Computed values

wurtzite Al<sub>0.75</sub>Sc<sub>0.25</sub>N doped with 8.33% Lu on the cation sites, zero stress, one Al<sub>32</sub>Sc<sub>12</sub>Lu<sub>4</sub>N<sub>48</sub> special quasirandom structure (SQS), single-domain
functional: DFT-PBEsol
remark: the same calculation in r2SCAN+rVV10 missed its lab check
piezo coefficient d33: 24.7 pm/V
piezo coefficient d31: -9.1 pm/V
piezo coefficient d15: -2.9 pm/V
effective d33,f of a film clamped by its substrate, along c: 12.83 pm/V

the reaction Rh(acac)(CO)2* + H* → Rh(CO)2* + Hacac* on Rh(111) precovered with 5.1 H per nm², 1.57 nm² cell, Hacac: acetylacetone (enol), acac: acetylacetonate
functional: RPBE//rev-vdW-DF2
remark: the barrier may be too low, as DFT didn't follow the whole path; DFT didn't follow the whole path
E<sub>TS</sub> − E<sub>IS</sub>, with the reactants adsorbed separately as the initial state: 1.33 eV

Ru(0001) (clean surface), O atom (in C3NiO3; bonded to C; O-C 1.14 Å) of the adsorbed product of the step Ni(CO)4 → Ni(CO)3* + CO*, areal coverage of 0.99 per square nanometer
functional: r2SCAN ΔSCF on r2SCAN+rVV10 geometries
remark: not checked against measurements; the product may have lower forms
O 1s core-electron binding energy shift (ΔCEBE) relative to O bound to C in an isolated Ni(CO)<sub>4</sub> molecule once the adsorbate-free substrate's work function is added: -2.90 eV
initial-state contribution to the oxygen 1s chemical shift from oxygen bonded to carbon in Ni(CO)<sub>4</sub> vapour, corrected by adding the adsorbate-free substrate's work function: -0.12 eV
screening term in ΔE<sub>B</sub>(O 1s) relative to C-bound O in Ni(CO)<sub>4</sub>(g), with the adsorbate-free work function φ added to the Fermi-referenced E<sub>B</sub>: -2.78 eV

gaseous (tert-butyl)phosphine (PH2(tBu)), C atom (bonded to 3 C and P), molecule in isolation
functional: PBEsol ΔSCF on r2SCAN+rVV10 geometries
C 1s CEBE (vs. vacuum, calibrated to one measured line): 290.93 eV
E<sub>B</sub>(C 1s) − E<sub>B</sub>(C 1s of C bonded to 4 H in gas-phase CH<sub>4</sub>): 0.09 eV

gaseous CH2FCl, name: chlorofluoromethane
functional: ωB97M-V//ωB97X-D3(BJ)
Cl 3p contribution to the orbital from which the electron is removed in vertical ionisation: 81 %
H 1s contribution to the orbital from which the electron is removed in vertical ionisation: 10 %
rms radius of the hole orbital for vertical ionization: 1.4 angstrom

amorphous Si<sub>3</sub>N<sub>4</sub> with 4.3×10¹⁴ cm⁻² NH<sub>2</sub> and 4.3×10¹⁴ cm⁻² NH, reaction N-H* + Ge2H6 → N-GeH3* + GeH4, cell footprint 1.16 nm²
functional: rev-vdW-DF2//r2SCAN+rVV10
remark: not checked against measurements; its edge-sharing tetrahedra may be unusually reactive; one patch of a glass that a learned potential made; the slab has a lower form
ΔE, separated reactants → adsorbed products: -0.15 eV
reaction energy from the separated reactants to the separated products: 0.11 eV
byproduct desorption energy, E<sub>des</sub>: 0.26 eV

6.25 cat.% Si-doped HfO<sub>2</sub> in the antipolar o-phase (Pbca) with the dopant atoms progressively filling adjoining cation layers perpendicular to the b direction of the ferroelectric cell, σ = 0, Hf<sub>30</sub>Si<sub>2</sub>O<sub>64</sub> supercell
functional: r2SCAN+rVV10
remark: not checked against measurements
ΔE vs. Pca2_1: 12.0 meV per formula unit

disordered RuO2 layer on Ru(0001), with 3.8 OH per nm² (a model of ruthenium's native oxide), reaction SiMe2(NMe2)2 → SiMe2(NMe2)* + NMe2* (SiMe2(NMe2)2 = bis(dimethylamino)dimethylsilane), 1.57 nm² cell, gas at 10 Pa
functional: transition-state theory on r2SCAN+rVV10
remark: this method missed its lab check on sticking probabilities; includes a change of the surface's moments; includes a rearrangement of the surface; one patch of a glass that a learned potential made; with estimated vibrations
log10 of the first-order pre-exponential factor for reaction of the adsorbed species in s⁻¹ at 250 °C: 14.2
base-10 logarithm of the unimolecular rate constant from the adsorbed state in s⁻¹ at 250 °C: 1.7

intermetallic CoAl [Pm-3m], sulfur interstitial (S<sub>i</sub>), lowest-energy site, S coordinated by 4 Co and 2 Al
functional: DFT (r2SCAN)
remark: run without spin, though r2SCAN would give the crystal moments
S LVM energy (lowest of 3 modes, fixed host): 44 meV
S vibrational energy ħω (middle of three modes, frozen host lattice): 59 meV
energy of the highest of the three local vibrational modes of S in a frozen host lattice: 65 meV

a-GaZnO (Ga:Zn = 2:1), O atom (of a hydroxyl; neighbours Ga at 1.94 Å (which has 5 O), Ga at 2.01 Å (5 O); H at 0.983 Å; 0.98 Å from the defect) at interstitial H (charge +1; as a hydroxyl; nearest metals Ga at 2.4 Å, Ga at 2.5 Å, Zn at 2.8 Å, Zn at 2.9 Å and Zn at 3.3 Å)
functional: DFT (r2SCAN)
remark: such values missed their lab check; a learned potential made the glass; includes a lasting rearrangement of the glass; the sign means little, as η is near 1
¹⁷O C_Q: 5.88 MHz
electric field gradient asymmetry parameter: 0.88

SiH2I adsorbed on Si/Ti-terminated C54-TiSi2(131) (axes a < b < c)
functional: RPBE//rev-vdW-DF2
remark: the same calculation in rev-vdW-DF2 missed its lab check
formation energy E<sub>f</sub> with respect to gaseous SiH<sub>4</sub>, HI and H<sub>2</sub>: -1.69 eV

reaction SiBr<sub>2</sub>(g) + e⁻ → SiBr⁺(g) + Br(g) + 2e⁻
functional: ωB97M-V//ωB97X-D3(BJ)
remark: not checked against measurements
thermodynamic energy threshold E<sub>thr</sub> at 0 K: 10.80 eV

amorphous-phase LaAlO<sub>3</sub>, reaction La-O + H2O → La-OH + H-O of one molecule with one La-O bond, at one typical 2.5 Å bond of the attacked LaO8 unit, leaving-group O attached to 1 Al and 3 La, its other bonds at 92°, 98° and 104° to this one
functional: PBE0-D3(BJ) on r2SCAN+rVV10 geometries
remark: a learned potential made the glass
calculated Γ-point band gap of the cell before the molecule is introduced: 5.87 eV
calculated band gap E<sub>g</sub> of the simulation cell (Γ point, pre-reactive complex): 5.96 eV

amorphous phase of InGaZnO<sub>4</sub> (270 K/ps quench), O atom (neighbours Ga at 1.92 Å (which has 4 O), Zn at 2.03 Å (4 O), Zn at 2.07 Å (3 O), In at 2.12 Å (5 O); 2.48 Å from the defect) at an O vacancy (charge 0; the missing O was bonded to 2 In and 1 Zn; nearest metals Zn at 1.7 Å, In at 1.9 Å, In at 2.4 Å, Zn at 2.9 Å and Zn at 3.1 Å)
functional: r2SCAN with a full core hole
remark: such values missed their lab check; a learned potential made the glass
oxygen K-edge absorption threshold shift ΔE relative to the same atom in the absence of the defect: -0.54 eV
O K-edge XANES centroid shift (same atom, with defect minus without): -0.26 eV

the reaction CHCHCHCCH* → CHCCHCHC* + H* on Cu(111)
functional: rev-vdW-DF2
remark: this method missed its lab check
activation energy from the adsorbed reactant: 1.09 eV

gaseous CoF(NH2), name: amidofluorocobalt
functional: binary-encounter-Bethe (BEB) theory on Hartree-Fock orbitals with an ωB97M-V threshold
remark: not checked against measurements; Hartree-Fock's electronic state may differ from DFT's
total EI cross section (70 eV): 6.10 Å²
total EI cross section (100 eV): 6.36 Å²
total EI cross section (200 eV): 5.75 Å²
total EI cross section (500 eV): 3.83 Å²
total EI cross section (1000 eV): 2.46 Å²